Computed values

[PBEsol] intragranular diffusion of In in bulk Cu (remark: the same calculation in r2SCAN missed its lab check): activation energy for migration of the In–vacancy pair on Cu sites = 0.84 eV